Computed values

[optB88-vdW on rev-vdW-DF2 geometries] bare (-111) surface of the monoclinic polymorph of ZrO2, ordered monolayer of the phosphonic acid C11H26NO3P (R-PO(OH)2 → RPO3H* + H*, R = 11-aminoundecyl, H* on a surface anion) (remark: this kind of calculation missed its lab check; at one density or more, a proton has passed between the heads, so the equation gives their average form; at one density or more, protons moved, so the layer isn't quite the equation's product): most favorable packing density by energy per molecule (2.25 or 4.51) = 2.25 molecules/nm²
[rev-vdW-DF2] bare Au(111), ordered monolayer of the alkyne C12H5F17 (R-C≡CH → RCC* + ½ H2, R = 1H,1H,2H,2H-perfluorodecyl) (remark: this kind of calculation missed its lab check; without the herringbone reconstruction): surface coverage that minimizes the energy per molecule (out of 2.29, 2.75 and 3.43) = 3.43 molecules/nm²